Simulation summary

amorphous multicomponent oxide with In, Ga and Zn cations in a mole ratio of 2:3:1, O atom (neighbours Ga at 1.85 Å (which has 4 O), Zn at 2.02 Å (4 O), Ga at 2.15 Å (6 O), In at 2.17 Å (5 O); 3.77 Å from the defect) at an O vacancy (charge +2; the missing O was bonded to 1 In, 2 Ga and 1 Zn; nearest metals In at 2.0 Å, Ga at 2.0 Å, Zn at 2.2 Å, Ga at 2.4 Å and Ga at 3.4 Å)
functional: r2SCAN ΔSCF
remark: not checked against measurements; a learned potential made the glass; includes a lasting rearrangement of the glass; without the cell's charged background, about 0.2 eV higher per unit of positive charge
O 1s chemical shift in binding energy, referenced to the average of all O sites in the defect-free film: 0.25 eV

gaseous Ir(Me-amd)2, name: bis(N,N'-dimethylacetamidinato)iridium
functional: binary-encounter-Bethe (BEB) theory on Hartree-Fock orbitals with an ωB97M-V threshold
remark: not checked against measurements
Maxwellian electron-impact ionization rate coefficient at T_e = 2 eV: 2e-15 m³/s

gaseous TeCl(NEtMe), name: chloro(ethylmethylamido)tellurium
functional: binary-encounter-Bethe (BEB) theory on G0W0 levels//ωB97X-D3(BJ)
remark: not checked against measurements
total electron-impact ionization cross section Q_ion(70 eV): 20.3 Å²
total electron-impact ionization cross section Q_ion(100 eV): 19.3 Å²
total electron-impact ionization cross section Q_ion(200 eV): 14.8 Å²
total electron-impact ionization cross section Q_ion(500 eV): 8.43 Å²
total electron-impact ionization cross section Q_ion(1000 eV): 5.05 Å²

HfF4(-111) slab, ligand transfer F* + HCl → Cl* + HF, which hands Cl to a top Hf atom (originally bonded to 6 F), 1.78 nm² cell
functional: ωB97M-V//r2SCAN+rVV10
remark: not checked against measurements
adsorption energy before reaction (negative if bound): -0.47 eV
ΔE_rxn (separated reactants → separated products): 0.21 eV
reaction energy before product desorption, relative to the separated reactants: -0.15 eV
reaction energy of the product desorption step: 0.36 eV

Re_2 cluster on bare TiSi2(001) with the C54 (Strukturbericht) structure, lowest form found, unreacted with the surface
functional: r2SCAN+rVV10
remark: this method missed its lab check; rests on an intact structure that is metastable against reacting with the surface; the thin slab distorts; the surface is metastable, as it has a lower form
cluster binding energy per atom vs. separated adatoms on the surface (positive = bound): 0.36 eV
adatom detachment energy (one atom, final state an isolated adatom): 0.72 eV
formation energy per metal atom (reference: bulk metal): 1.99 eV
E_b/n relative to isolated gas-phase atoms (positive = bound): 5.97 eV

3C-SiC, Mn-for-Si substitution, 3C polytype, charge -1, spin 2, about Cs symmetry, nucleus: Si with 4 C at 1.83 to 1.89 Å, 3.11 Å from the atom with the most spin
functional: DD-PBE0 on HSE06 geometries
integrated spin magnetization in the atom's Voronoi volume: 0.027 electrons

clean Ni(111), ordered monolayer of the alkyne C20H38 (R-C≡CH → RCC* + ½ H2, R = octadecyl)
functional: optB88-vdW on rev-vdW-DF2 geometries
remark: this kind of calculation missed its lab check
most stable coverage by energy per molecule (among 3.85, 4.81 and 5.5): 3.85 molecules/nm²

Ni3Si in #221, bromine trapped by the nickel vacancy, Br next to 11 Ni and 1 Si, one Si atom moved from its own site to a site of Ni, including the vacancy's formation, Br taken from Br2 gas, removed Ni referred to the pure element
functional: PBEsol on rescaled r2SCAN geometries
remark: not checked against measurements
E_sol (no ZPE): 4.40 eV
solution energy with zero-point vibrational energy (ZPVE) evaluated at the r2SCAN level: 4.41 eV

monoclinic ZrO2 in #14, Ta-for-Zr substitution complexed with a Mg-for-Zr substitution, charge 0, spin 1/2, about C1 symmetry, nucleus: O with 2 Zr at 2.02 Å and 1 Mg at 2.12 Å, 2.73 Å from the atom with the most spin
functional: r2SCAN on HSE06 geometries
remark: this charge is never the stable one; in a test radical the isotropic part was over 25% off the all-electron value
a_iso(¹⁷O): -9.51 MHz
A_dip(¹⁷O) (A∥ = A_iso + 2A_dip): -9.08 MHz

amorphous indium zinc oxide with an atomic In:Zn ratio of 1:5, Zn atom (neighbours O at 1.96, 2.00 and 2.04 Å; H at 1.59 Å; nearest metal Zn at 2.72 Å; 1.59 Å from the defect) at an O vacancy with one H 3.5 Å away (charge -1; as H on metal; the missing O was bonded to 1 In and 3 Zn; the metals nearest to the vacant site are In at 1.6 Å, Zn at 1.9 Å, Zn at 2.6 Å, Zn at 2.6 Å and Zn at 3.0 Å)
functional: r²SCAN
remark: such values missed their lab check; a learned potential made the glass; metals trap two of the electrons, and in HSE06 such forms are almost never as stable as charge +1; includes a lasting rearrangement of the glass
⁶⁷Zn NQCC (C_Q): 23.9 MHz
quadrupole asymmetry parameter η: 0.75

amorphous Ga-Zn oxide (Ga:Zn = 2:1), O atom (neighbours Ga at 1.80 Å (which has 4 O), Zn at 1.90 Å (4 O), Zn at 1.97 Å (5 O)), defect-free, quenched sample 7, 1 eV broadening, energy scale calibrated to ZnO's measured peak
functional: r2SCAN with half a core hole
remark: not checked against measurements; a learned potential made the glass
σ_peak (O K-edge absorption, 1st of 2 peaks): 0.66 Mb
X-ray absorption cross-section σ at the 2nd of 2 O K-edge peaks: 1.04 Mb

GaAs in #216, Ga-site C at the Ga-core Frank partial dislocation of vacancy character, Burgers vector 1/3⟨111⟩, line along ⟨110⟩, fault plane (111), lowest core structure found, one defect per 16.0 Å of line
functional: HSE06 on r2SCAN geometries
remark: not checked against measurements; includes the potential of a charged line, which depends on the cell
(+1/-1) transition level above the bulk valence band maximum for the defect at the dislocation core: 0.53 eV

Sb2Te3, Te recoil, tetradymite structure, bonded to 6 Sb, 140-atom cell at 0 K, at r2SCAN+rVV10's lattice, kicked about 3° off [0001], 48° from pointing at a bonded neighbour, on a line that passes 2.4 Å from the Sb atom 2.1 Å ahead
functional: r2SCAN molecular dynamics
maximum excursion d_max of the primary knock-on atom (PKA) following a recoil of 6.91 eV: 2.15 Å
maximum excursion d_max of the primary knock-on atom (PKA) following a recoil of 8.29 eV: 2.80 Å
maximum excursion d_max of the primary knock-on atom (PKA) following a recoil of 9.95 eV: 3.55 Å
maximum excursion d_max of the primary knock-on atom (PKA) following a recoil of 10.9 eV: 3.97 Å
maximum excursion d_max of the primary knock-on atom (PKA) following a recoil of 11.9 eV: 5.00 Å

gas-phase HfF4 + Ga(CH3)3 ligand-exchange product complex before dissociation into Hf(CH3)F3 and Ga(CH3)2F, singlet
functional: ωB97X-D3(BJ)
Ga-F internuclear distance for the bond formed in going from reactants to products: 1.98 Å
bond order (Mayer) of the Ga–F bond formed on going from reactants to products: 0.41

ferroelectric t-PbZr0.5Ti0.5O3(001) (P4mm) between (001)-oriented rhodium plates with no voltage across them, 16 cation planes thick, ending in (Zr,Ti)O2 below and PbO above, ordered alloy, fcc Rh strained to fit the film, single domain, polarized toward the top interface
functional: RPBE on r2SCAN+rVV10 geometries
remark: not checked against measurements; the electrode is strained by up to 6.0%
through-thickness electric field in the film (positive along P, negative against it): -0.8 MV/cm

HfZrO4 in #7, W-for-Hf substitution complexed with a Sc-for-Hf substitution, polar orthorhombic phase, Hf and Zr in alternate (001) planes, charge 0, spin 1/2, about C1 symmetry, nucleus: Zr with 7 O at 2.03 to 2.27 Å, 3.41 Å from the atom with the most spin
functional: r2SCAN on HSE06 geometries
remark: hardly checked against measurements for such a metal; the isotropic part lacks core polarization; in a test radical the isotropic part was over 25% off the all-electron value
axial hyperfine parameter b of ⁹¹Zr (defined by A∥ = a + 2b): -0.64 MHz

dissociation of adsorbed CHCHCHCCH into adsorbed CHCHCH and CHC on the Al-terminated NiAl(100) surface
functional: rev-vdW-DF2
remark: not checked against measurements
reaction energy relative to isolated adsorbed species, without coadsorbate interactions: -0.14 eV

clean W(110), band of the antisymmetric Si-C stretch of CH3 bonded to Si and W (one mode per cell) at the reacting site after the step SiMe3(NMe2) → SiMe3* + NMe2*, 1.1 nm² cell
functional: r2SCAN+rVV10
remark: not checked against measurements; the product may have lower forms
infrared intensity I_⊥ (per cell, field perpendicular to the surface plane): 0.0 km/mol

N_O accompanied by added F near the interface of an a-SiO2 layer on a-InGaZnO4 (model #2), 3.5 Å into the amorphous InGaZnO4 from interface 1
functional: HSE06
remark: one site in one model; shallow levels aren't counted; includes a wider rearrangement of the stack; its depth differs with its charge
lowest-formation-energy charge state with the Fermi level at the valence band edge of amorphous InGaZnO4: 6 e

anatase TiO2, Sc-for-Ti substitution, net spin 0 μB at charge +1 and 1 μB at charge 0
functional: HSE06
remark: the same atoms are lower as another defect; the spin is unsure; may be a broken-symmetry spin state; such values missed their lab check
effective phonon energy at charge +1, +1/0 configuration coordinate: 38 meV
lattice relaxation energy in charge state 0, starting from the relaxed structure of charge state +1: 1.47 eV
electron–phonon coupling strength (Huang–Rhys factor) in charge state 0, from the geometry of charge state +1: 31
effective phonon energy at charge 0, +1/0 configuration coordinate: 43 meV
luminescence band width at 0 K for capture of an electron by the defect with charge +1: 0.63 eV

MgZnO2 (Pmc21) with Al on 12.5% of the Zn sites (2.6×10²¹ cm⁻³), ordered alloy, periodic array of neutral dopants, at the undoped r2SCAN lattice, no spin-orbit coupling
functional: HSE06 on r2SCAN geometries
remark: this method missed its lab check
absorption-edge blueshift of the pristine host in the rigid-band approximation (RBA) at equivalent electron doping: 1.617 eV
electron optical mass (pristine host, rigid-band model, same carrier concentration): 0.575 m₀
unscreened intraband plasma energy ħω_p of the dopant-free host with the Fermi level rigidly shifted to the same electron density: 2.52 eV

amorphous gallium zinc oxide with an atomic Ga:Zn ratio of 1:2, Zn atom (neighbours O at 1.93, 1.96 and 2.03 Å; H at 1.60 Å; nearest metal Zn at 2.91 Å; 1.6 Å from the defect) at an O vacancy holding two H (charge 0; as two H on metals; the missing O was bonded to 4 Zn; nearest metals Zn at 1.6 Å, Zn at 1.8 Å, Zn at 2.3 Å, Zn at 2.6 Å and Zn at 3.4 Å)
functional: HSE06 ΔSCF on r2SCAN geometries
remark: not checked against measurements; a learned potential made the glass
Zn 2p chemical shift in binding energy, referenced to the average of all Zn sites in the defect-free film: 0.15 eV

interstitial N at the (011) twin boundary in MnP-type NiSi, 1.51 solute atoms per nm²
functional: RPBE
remark: not checked against measurements
energy of segregation from the same kind of site in bulk NiSi to the most stable site (negative if bound): -0.42 eV

near-interfacial C_i defect in the SiO2-on-4H-SiC(11-20) structure, 0.7 Å into the 4H-SiC from interface 2, bonded to 1 C + 3 Si at charge +2, bonded to 1 C + 3 Si at charge -2
functional: HSE06
remark: one site in one model; its depth differs with its charge
net spin polarization N↑ − N↓ in charge state +2: 0.00 Bohr magnetons
nearest-neighbor distance of the C atom, to C, charge state +2: 1.403 Å
intrinsic atomic orbital charge, C atom, q = +2: -0.69 e

Si(111), with one OH on each top Si atom, reaction O-H* + InMe3 → O-InMe2* + CH4 (first ligand exchange), 1.15 nm² cell
functional: HSE06-D3(BJ)//r2SCAN+rVV10 with a ωB97M-V cluster correction
remark: r2SCAN+rVV10 missed its lab check on barriers
ΔE‡ relative to the adsorbed reactants: 0.78 eV
energy of the transition state with respect to the infinitely separated reactants: -0.07 eV
E_a,rev (from adsorbed products): 1.69 eV
effective barrier with desorption included (largest climb from any state to a later one along the reaction path): 0.78 eV

cubic BN (F-43m) with S on 1.56% of the N sites (1.3×10²¹ cm⁻³), periodic array of neutral dopants, at the undoped r2SCAN lattice, no spin-orbit coupling
functional: HSE06 on r2SCAN geometries
remark: not checked against measurements
ΔE_V on doping (host-core aligned): 0.005 eV
spectral weight retained by the valence band edge: 99 %
VBM weight on S: 2.0 %
change in CBM energy due to doping, with the host atom cores as reference: -0.194 eV
retained spectral weight at the conduction band minimum (CBM): 99 %
atom-projected weight of S at the conduction band edge E_C: 4.5 %

an O vacancy near the interface of HfO2 on Ge(001), 5.7 Å into the amorphous HfO2 from interface 1, the upper (001) face of Ge against HfO2, at a site bonded to 3 Hf
functional: HISS
remark: one site in one model; shallow levels aren't counted; a lower structure may be missing
stable charge q for E_V ≤ E_F ≤ E_C of Ge: 2 e

β-Si3N4(0001) with surface densities of 6.0 nm⁻² for NH2 and 6.0 nm⁻² for NH, band of the bend of NH bonded to two Si (the higher in wavenumber of 2 such; 2 modes per cell) at the reacting site before the step N-H* + MoCl5 → N-MoCl4* + HCl, 1.5 nm² cell
functional: PBEsol
remark: not checked against measurements; rough, from few k-points
sum of the two in-plane components of the infrared intensity per cell: 480 km/mol

(2×1) phase of H-covered Si(001), reaction Si(SiH3)4(g) + H* → Si(SiH3)3* + SiH4(g) (exchange with a surface group; the two bonds swap partners) at a surface Ge atom next to Ge, 2.36 nm² cell
functional: rev-vdW-DF2//r2SCAN+rVV10
remark: not checked against measurements
ΔE_rxn from the separated reactants to the separated products: -0.71 eV

SiH3CH3 adsorbate on a tetragonal WSi2(112) slab with Si termination and a pre-existing Cl adlayer of 8.0 atoms nm⁻², 1.24 nm² cell
functional: RPBE//rev-vdW-DF2
remark: the same calculation in rev-vdW-DF2 missed its lab check on clean surfaces; the surface itself rearranges; the layer rearranges into a lower form than its reference; may include a further rebuilding of the surface
energy of adsorption (negative = exothermic): 0.16 eV
coverage-induced change in adsorption energy from the clean surface (positive if weaker): 0.01 eV

amorphous In-Ga-Zn oxide (In:Ga:Zn = 2:1:3), In atom (bonded to 6 O; 2.76 Å from the defect) at an O vacancy (charge +2; the missing O was bonded to 2 In and 1 Zn; nearest metals Zn at 2.1 Å, In at 2.4 Å, In at 2.8 Å, Zn at 3.1 Å and Zn at 3.1 Å)
functional: r²SCAN
remark: not checked against measurements; a learned potential made the glass; includes a lasting rearrangement of the glass; without the cell's charged background, about 0.2 eV higher per unit of positive charge; with the core hole its sign may differ
initial-state indium 1s core-electron binding energy minus its mean value in the film without defects: 0.39 eV
In 1s binding energy shift in the initial-state approximation, relative to the same atom without the defect: 0.31 eV

Nb2N in P-31m, Ta migration by the vacancy mechanism, on Nb's site, paired with a vacancy of Nb
functional: optB86b-vdW on r2SCAN geometries
remark: the same calculation in r2SCAN missed its lab check
Q at fixed vacancy concentration: 3.35 eV